{"compound": "HfSnS4", "space_group": "Imma", "system": "point defect Al_Hf, 1 out of 4", "method": "r2SCAN", "calculated largest gap near EF [eV]": 0.700, "calculated energy separation between the highest filled and lowest empty states [eV]": 0.000}
{"compound": "BaMg2Ag4Zn(11-20) surface", "space_group": "R-3m", "system": "film 6.9 angstroms in thickness", "method": "HSE06", "remark": "doubtful: it includes the strain energy of another functional's geometry", "E_surf [J m-2]": 0.6}
{"compound": "ordered GeSe0.5Te0.5", "space_group": "R3m", "system": "point defect V_Te^{0}, 28-atom simulation cell, with respect to the elemental phases", "method": "HSE06", "remark": "doubtful: it includes the strain energy of another functional's geometry", "formation enthalpy [eV]": 2.6}
{"compound": "ordered BeHg0.5Zn0.5Te0.5Se1.5", "space_group": "Cm", "method": "r2SCAN", "electron band mass [mₑ]": 0.15}
{"compound": "SrGe2I5Br", "space_group": "Cm", "method": "r²SCAN+rVV10", "density [g cm⁻³]": 4.548, "average nearest-neighbour interatomic distance [Å]": 2.974, "cell length a [Å]": 18.23, "b-axis lattice constant [Å]": 4.353, "c [Å]": 8.905, "cell angle beta (conventional cell) [degrees]": 101.8}
{"compound": "VIr2", "space_group": "I41/amd", "system": "(001) surface, 5.8 Å film", "method": "LDA", "net magnetization [μB/atom]": 0.0}
{"compound": "Cs2PdH4", "space_group": "P42/mnm", "method": "BLYP", "enthalpy of formation [eV per atom]": -0.5}
{"compound": "TiTaWRu", "space_group": "P4mm", "system": "(110) surface, 8.9 Å film", "method": "r²SCAN+rVV10", "E_surf [J m-2]": 3.3}